First-principles data

1. ZnMnV (I4mm): DFT-r2SCAN density of states within about 0.2 eV of the Fermi level 0.532 states/eV per atom, mean Fermi velocity 1.644 10⁵ m/s
2. Zr2VS2Se4 (P3m1): DFT-r2SCAN density of states within about 0.2 eV of the Fermi level 0.257 states/eV per atom, spin polarisation near the Fermi level 76.11 %, largest spin moment on one atom 1.436 μB